Formula  System  Method  Remark  Result
hydroxylated bixbyite In2O3(111), with 3.4 bridging OH per nm²  C atom (in CHO2; bonded to H and 2 O) of the adsorbed product of the step OH* + HCOOH → O2CH* + H2O, coverage 0.56 per nm²  r²SCAN ΔSCF on r²SCAN+rVV10 geometries  not checked against measurements; the product may have lower forms  initial-state contribution to the C 1s core-level shift relative to C bonded to H and 2 O in gaseous HCOOH -0.67 eV
a-Si3N4 with 4.3 NH2 sites and 4.3 NH sites per nm² of surface  C atom (in C5HF6O2, which has no bond to the surface; bonded to O and 2 C; one of 2 alike) of reacted hexafluoroacetylacetone (enol) (split into C5HF6O2 (with no bond to the surface) and H (on N)), coverage 0.86 × 10¹⁴ cm⁻²  r²SCAN ΔSCF on r²SCAN+rVV10 geometries  not checked against measurements; one small patch, and a learned potential made the glass; the surface is metastable, as it has a lower form; other products may be lower  initial-state part of the C 1s shift (relative to C bonded to O and 2 C in gaseous Hhfac, a mean over 2 such atoms) -2.14 eV
hydroxylated monoclinic HfO2(-111), with 2.3 terminal OH and 2.3 bridging OH per nm²  C atom (in C5CrO5; bonded to O and Cr; C-O 1.14 Å, C-Cr 1.93 Å; one of 4 alike) of the adsorbed product of the step Cr(CO)6 → Cr(CO)5* + CO, coverage 0.76 per nm²  r²SCAN ΔSCF on r²SCAN+rVV10 geometries  not checked against measurements; the product may have lower forms  initial-state C 1s core-level shift vs. C bonded to O and Cr in gas-phase Cr(CO)6 -0.21 eV
hydroxylated (0001) slab of hexagonal La2O3 (OH coverage: 10.0 nm⁻²)  C atom (bonded to H and 2 C; one of 5 alike) of intact adsorbed aniline, coverage 0.83 × 10¹⁴ cm⁻²  r²SCAN ΔSCF on r²SCAN+rVV10 geometries  not checked against measurements; one of several forms of this termination; the surface is metastable, as it has a lower form; a bond of the surface opens  initial-state part of the C 1s shift (relative to C bonded to H and 2 C in gaseous aniline, a mean over 5 such atoms) 0.16 eV
clean c-TaN(100) with a distorted structure  C atom (bonded to 2 H, O and C; one of 4 alike) of intact adsorbed Si(OEt)4, coverage 0.65 × 10¹⁴ cm⁻²  r²SCAN ΔSCF on r²SCAN+rVV10 geometries  not checked against measurements; the thin slab distorts; the surface is metastable, as it has a lower form; the slab is probably too thin, so it may be 0.4 eV off  initial-state part of the C 1s shift (relative to C bonded to 2 H, O and C in gaseous Si(OEt)4, after adding the adsorbate-free surface's work function) 0.85 eV
AlN(0001) with 3/4 ML of F (1 ML = one per top-layer Al atom)  C atom (bonded to 2 O and C) of intact adsorbed acetic acid, coverage 1.00 × 10¹⁴ cm⁻²  r²SCAN ΔSCF on r²SCAN+rVV10 geometries  not checked against measurements; the slab has an unscreened polarization field; a bond of the surface opens  initial-state C 1s CLS vs. C with 2 O and one C as nearest neighbors in AcOH vapor 3.49 eV